crystal & space group & functional & remark & result \\
\hline
CaCrGe$_{2}$Ir & No. 119 & HSE06 & doubtful: it includes the strain energy of another functional's geometry & E$_{form}$ -0.5 eV atom⁻¹ \\
As$_{2}$In$_{2}$SSeZn$_{2}$ & No. 6 & PBEsol & - & optical reflectivity at a wavelength of 589 nm 33.74 %; refractive index at a wavelength of 589 nm 3.668; imaginary part of the refractive index at 589 nm 0.594; refractive index at a wavelength of 193 nm 1.595; imaginary part of the refractive index at 193 nm 2.209 \\